MS-PBEl gives VTe3 (space group P21/m) a net moment of 0.21 μB per atom.

LDA predicts that Co2Pd2Cu (space group I4mm) has a net moment of 0.72 μB per atom.

PBEsol gives CoNi5 (space group C2/m) ((001)-plane biaxial strain: -1%) a net moment of 0.78 μB per atom.

PBEsol predicts that Mn2Co3Si (space group Cmmm) ((001)-plane biaxial strain: +3%) has a net moment of 1.50 μB per atom.

PBEsol gives NiGaF6 (space group R-3) (magnetic moments reversed on every other (10-11) plane) a net moment of 0.00 μB per atom.

optPBE-vdW predicts that Mn5Fe4Rh (space group P4/mmm) has a net moment of 1.64 μB per atom.

LDA gives Mn2CuGe (space group P4/mmm) (moments alternating up-down-up-down) a net moment of 0.00 μB per atom.

LDA gives Mn2FeAl3 (space group P4/mmm) a net moment of 0.00 μB per atom.

r²SCAN predicts that ScNbMnFe (space group P42/mmc) (+3% biaxial strain in the (001) plane) has a net moment of 0.87 μB per atom.

r²SCAN predicts that CrNi2AuN (space group P4/mmm) (remark: not the ground state) has a net moment of 0.69 μB per atom.

LDA predicts that Sc2MnTeO8 (space group Cmmm) (FM state) has a net moment of 0.25 μB per atom.

PBEsol gives Ti2Ir2Co2CdGa (space group P-4m2) (keeping the Ti2Ir2Co2ZnGa lattice) a net moment of 0.13 μB per atom.